Calculated properties

At the r2SCAN+D3(BJ) level, monoclinic Po6Bi2As4Se3 (#12) (remark: doubtful: the gap is so narrow that the bands may be inverted) shows a mean electron mass of 0.05 m_e.